We ran hybrid DFT (HSE06) on a (010)-oriented surface of Sc₂TiSiO₇ (space group Cm) (film 8.7 angstroms in thickness) and found that its ionization energy is 7.47 eV.
When a (112̄0)-oriented surface of ordered Sc₀.₅Ga₀.₅N (space group P3m1) (film 6.7 angstroms in thickness) is calculated with DFT (PBEsol), the ionization energy is 4.50 eV.
We ran r2SCAN+rVV10 on a nanosheet of SnBiSbTe₄ (space group R3m) (layer number N = 1) (remark: doubtful) and found that its ionization energy is 5.16 eV.
We ran r2SCAN+rVV10 on a (110)-oriented surface of zircon-type LuVO₄ (film 10.0 angstroms in thickness) and found that its ionization energy is 7.93 eV.
When a (001)-oriented surface of cassiterite (SnO₂) (film 8.1 angstroms in thickness) is calculated with hybrid DFT (HSE06), the ionization energy is 7.64 eV. When SnO2 (P42/mnm) is measured, the ionisation energy is 7.9 eV.
When a (0001)-oriented surface of GaAlO₃ (space group R3̄) (film 8.8 angstroms in thickness) is calculated with PBE0@PBE, the ionization energy is 8.35 eV.
We ran HSE06+D3(BJ) on a (110)-oriented surface of chalcopyrite CdGeAs₂ (film 8.4 angstroms in thickness) and found that its ionization energy is 5.38 eV.
When a nanosheet of SnMgO₂ is calculated with DFT (r2SCAN) (remark: doubtful), the ionization energy is 5.78 eV.
When the (100) surface of Pb2SSe (space group P4/nmm) (4.2 Å film) is calculated with DFT (PBEsol), the ionization energy is 4.84 eV.
We ran DFT (r2SCAN) on the (100) surface of Na3BiO4 (space group I-42m) (7.9 Å film) and found that its ionization energy is 6.12 eV.
We ran DFT (PBEsol) on a (112̄0)-oriented surface of BaHfO₂ (space group R3m) (film 7.3 angstroms in thickness) and found that its ionization energy is 2.30 eV.
When the (11-20) surface of Li2TaNbO6 (space group R-3) (10.4 Å film) is calculated with DFT (PBE) (remark: doubtful: the cells may differ in a second way, such as a distortion that only some of them made, so their differences needn't come from the stated change), the ionization energy is 6.81 eV.